First-principles data

r²SCAN+rVV10 gives RuO4 [C2/c] (-1% (001) biaxial strain) a CBM effective mass of 2.43 m_0. HSE06+D3 gives C18H16Cl2N4O2Se2 [P-1] a CBM effective mass of 2.34 m_0. DFT (r2SCAN) predicts that Ba2SeH2 [I4/mmm] has a CBM effective mass of 0.50 m_0. HSE06+D3 gives LaOBr [P4/nmm] a CBM effective mass of 0.55 m_0. r²SCAN+D3(BJ) gives C2N2Se [Pbca] (remark: doubtful: the result may have an error that comes from the set-up or the analysis) a CBM effective mass of 1.40 m_0. HISS predicts that SbCl5 [P21/c] (pressurized to 3 GPa) (remark: doubtful) has a CBM effective mass of 2.18 m_0. r²SCAN+rVV10 gives ZnSiO3 [Pmma] a CBM effective mass of 0.40 m_0. DFT (LDA) predicts that C6Cl2N2S4 [P21/c] has a CBM effective mass of 1.70 m_0.